Simulation summary

According to ωB97M-V//ωB97X-D3(BJ), gaseous TaF4(SMe) (name: tetrafluoro(methanethiolato)tantalum) has a weight of Ta-centered 5d orbitals in the relaxed anion's excess-electron orbital of 70 %, a weight of F-centered 2p orbitals in the relaxed anion's excess-electron orbital of 14 %, a fraction of the relaxed anion's excess-electron orbital outside the occupied free-atom shells of 10 % and an RMS radius of the excess-electron orbital in the relaxed anion of 1.6 Å.
According to optB88-vdW//rev-vdW-DF2, the reaction cyclo[CH2CH2CH2CH2CH]* → cyclo[CH2CH2CH2CHCH]* + H* on Si-terminated TiSi(210) (axes b < c < a) (remark: not checked against measurements) has a reaction energy E_rxn, non-interacting separate adsorbates of 0.15 eV.
According to HSE06 on r2SCAN+rVV10 geometries, Mg-doped m-HfO2 (P21/c), 3.12 cat% Mg, with 1.56% compensating O vacancies (clamped to the polar phase's (001) plane at +1% biaxial strain, in its own lowest orientation, one quasi-random Hf31MgO63 cell) (remark: not checked against measurements) has a highest occupied energy level vs. that of the ferroelectric Pca2_1 film, aligned on the anions of -0.04 eV and a conduction-band-minimum shift from the polar Pca21 film's value, anion-aligned of 0.24 eV.
At the HSE06 level, O vacancy in the vicinity of the a-SiO2/a-Al2O3 interface (1.2 Å into the amorphous Al2O3 from interface 2, at a site bonded to 2 Al, Fermi level at the VBM of amorphous Al2O3, against O2 molecules) (remark: one site in one model; not checked against measurements) shows a defect formation energy E_f for q = +1 of 3.39 eV and a defect formation energy E_f for q = 0 of 5.67 eV.
At the r2SCAN ΔSCF level, an In atom (with a share of the trapped electrons; neighbours O at 2.04, 2.11 and 2.16 Å; nearest metal In at 2.84 Å; 3.18 Å from the defect) at interstitial H (charge -1; as a hydroxyl; nearest metals In at 2.6 Å, In at 2.6 Å, In at 2.7 Å, Ga at 2.8 Å and Ga at 2.9 Å) in amorphous In-Ga oxide (In:Ga = 3:1) (remark: not checked against measurements; a learned potential made the glass; it may ionize in a larger cell; metals trap two of the electrons, and in HSE06 such forms are almost never as stable as charge +1; without the cell's charged background, about 0.2 eV higher per unit of positive charge) shows a ΔBE(In 3d) relative to the In mean in the defect-free film of -0.54 eV.
According to r2SCAN+rVV10, the etch step (*Ge)2GeF2 + HF(g) + H2O(g) → (*Ge)GeF3 + *GeH + H2O(g) (HF breaking the Ge-Ge back bond, with H2O as the proton's relay; once the site has reacted with 1 HF) on Si0.5Ge0.5(100) (2×1) reconstruction with one H on each atom of the dimers (1.22 nm² cell) (remark: one random arrangement of the alloy) has a lower bound on the imaginary-mode wavenumber of the transition state of 254 cm-1.
According to r2SCAN, oxygen interstitial impurity at the Σ75 asymmetric boundary in bcc tungsten ((3 -4 0)/(2 -11 10), 52.2° misorientation) (site ranked 15 of 117 from the most stable by a learned potential, 0.66 solute atoms per nm²) has a min. O-W interatomic distance, d_min of 2.05 Å, a net atomic charge of the O solute from Bader analysis of -1.30 e and an O solute Voronoi volume of 12.0 Å^3.
At the HSE06 on r2SCAN geometries level, a Ga atom (bonded to 4 O at 1.81 to 1.88 Å) (the lower in coupling of 2 such) in InGaZnO4 in a low-density amorphous state at 5.53 g/cm³ (defect-free, quenched sample 8) (remark: such values missed their lab check; a learned potential made the glass; the sign means little, as η is near 1) shows a nuclear quadrupole coupling constant C_Q of ⁷¹Ga of -12.3 MHz.